[r2SCAN meta-GGA] L12 CoNi3 in Pm-3m, #221: D_calc = 9.20 g/cm3, energy relative to competing phases = 23 meV atom⁻¹, cohesive energy Ec = 4.66 eV per atom, N(EF) = 1.11 per eV per atom
[HSE06 hybrid DFT] RaO (radium oxide) in Fm-3m, #225: calculated direct band gap = 3.07 eV
[r2SCAN+U] FeCrVO7 in R3: largest atomic magnetic moment = 3.94 μB, magnetic polarization J = 0.00 T, min(E_non-FM) − EFM = -7 meV per magnetic atom
[r2SCANh] LuCd2TaO6 in R3, #146: calculated direct band gap = 3.90 eV, D_calc = 8.75 g/cm3, energy relative to competing phases = 24 meV atom⁻¹